{"compound": "HfZrO4 (HZO)", "space_group": "Pc", "system": "H_i-Al_Hf complex, polar orthorhombic phase, Hf and Zr in alternate (001) planes, charge -2", "method": "r²SCAN", "Bader charge on a single Zr atom at 2.6 Å from the defect centre [e]": 2.58, "Bader charge on a single Hf atom at 2.8 Å from the defect centre [e]": 2.64, "Bader charge on a single O atom at 3.0 Å from the defect centre [e]": -1.34, "Bader charge on a single O atom at 3.2 Å from the defect centre [e]": -1.42, "average Bader charge of 2 O atoms 3.3 Å from the defect center [e]": -1.36, "Bader charge on a single Zr atom at 3.3 Å from the defect centre [e]": 2.65}
{"compound": "SrF2(111)", "system": "reaction Sr* + 2 F* + CH3OH(g) → Sr vacancy + SrF(OCH3)(g) + HF(g) at a top Sr atom (originally bonded to 7 F), 1.29 nm² cell", "method": "r²SCAN+rVV10", "remark": "this method missed its lab check on which materials etch", "overall reaction energy, normalised to the number of atoms removed [eV]": 7.51}
{"compound": "Cl elimination from cyclo[CH(SiCl2)CHCHCHCH]* to give cyclo[CH(SiCl)CHCHCHCH]* + Cl* on the Si-terminated (011) face of RhSi in the MnP structure (b < a < c)", "method": "RPBE//rev-vdW-DF2", "remark": "not checked against measurements", "ΔE_rxn (species adsorbed separately) [eV]": -0.07}
{"compound": "gaseous Zr(NH2)2(NMe2)", "system": "name: diamido(dimethylamido)zirconium", "method": "ωB97X-D3(BJ)", "ZPE [eV]": 3.534}